Calculated properties

PbZrO4 in I41/a, (001) surface | r2SCAN | VBM depth below vacuum 7.45 eV
TlSe-type In$_{0.5}$Ga$_{0.5}$Se, (110)-oriented surface | r2SCAN | VBM depth below vacuum 4.79 eV
ordered Mg$_{0.5}$Hg$_{0.5}$O in R-3m, (01-12)-oriented surface | r2SCAN | VBM depth below vacuum 6.08 eV
CdSiSb2 in I-42d, (110) surface | r2SCAN+rVV10 | VBM depth below vacuum 4.93 eV
TeSe$_2$ in C2, (100)-oriented surface | r2SCAN+rVV10 | VBM depth below vacuum 5.29 eV
NaFeAlH$_6$ in P312, (0001)-oriented surface, spin-paired calculation | r2SCAN | VBM depth below vacuum 2.47 eV
Zn3(AsO4)2·4H2O in P-1, (100) surface | r2SCAN+rVV10 | VBM depth below vacuum 6.83 eV
Ca$_2$NdFeO$_6$ in Pc, (010)-oriented surface | r2SCAN (remark: 4f levels left out) | VBM depth below vacuum 5.25 eV
zinc-blende CdS in F-43m, (110)-oriented surface | r2SCAN+rVV10 | VBM depth below vacuum 6.27 eV [expt.: CdS (phase not stated): ionisation energy 6.7 eV (single crystal, (110) face, 1x1 surface)]
RaSiN$_2$ in Cmce, (010)-oriented surface | r2SCAN | VBM depth below vacuum 1.39 eV
monoclinic InNbO$_4$, (010)-oriented surface | r2SCAN | VBM depth below vacuum 7.31 eV
NaInSn2 in P212121, (001) surface | r2SCAN | VBM depth below vacuum 3.89 eV
β-TeI, (20-1)-oriented surface | r2SCAN+rVV10 | VBM depth below vacuum 6.03 eV
γ-Ca2SiO4 in Pnma, (100) surface | r2SCAN | VBM depth below vacuum 4.55 eV
delta′-SrSiO3 in P21/c, (001) surface | r2SCAN | VBM depth below vacuum 6.19 eV
FeCrTeO6 in P42nm, (110) surface | r2SCAN+U | VBM depth below vacuum 7.12 eV